DFT-r2SCAN predicts that an interstitial Fe atom in ferroelectric orthorhombic ZrO2 has a QTAIM charge of the Fe atom with the defect in the +5 charge state of 1.89 e, a QTAIM charge of the Fe atom with the defect in the +4 charge state of 1.70 e, a QTAIM charge of the Fe atom with the defect in the +3 charge state of 1.47 e, a QTAIM charge of the Fe atom with the defect in the +1 charge state of 0.95 e, a QTAIM charge of the Fe atom with the defect in the -1 charge state of 0.40 e and a QTAIM charge of the Fe atom with the defect in the -2 charge state of 0.08 e.
DFT-r2SCAN gives an interstitial Fe atom in MgZn3Se4 (P-43m, cubic) (ordered alloy) a QTAIM charge of the Fe atom with the defect in the +3 charge state of 1.05 e, a QTAIM charge of the Fe atom with the defect in the +2 charge state of 0.87 e, a QTAIM charge of the Fe atom with the defect in the +1 charge state of 0.64 e and a QTAIM charge of the Fe atom with the defect in the 0 charge state of 0.35 e.
DFT-r2SCAN gives Fe on Ta's site in ferroelectric LiTaO3 (R3c) a QTAIM charge of the Fe atom with the defect in the +5 charge state of 1.92 e, a QTAIM charge of the Fe atom with the defect in the +4 charge state of 1.91 e, a QTAIM charge of the Fe atom with the defect in the +2 charge state of 2.01 e, a QTAIM charge of the Fe atom with the defect in the +1 charge state of 2.00 e, a QTAIM charge of the Fe atom with the defect in the 0 charge state of 2.00 e and a QTAIM charge of the Fe atom with the defect in the -2 charge state of 1.90 e.
DFT-r2SCAN gives an interstitial Fe atom in luzonite Ga3AlAs4 (P-43m, cubic) (ordered alloy) a QTAIM charge of the Fe atom with the defect in the +2 charge state of 0.77 e, a QTAIM charge of the Fe atom with the defect in the +1 charge state of 0.47 e and a QTAIM charge of the Fe atom with the defect in the 0 charge state of 0.22 e.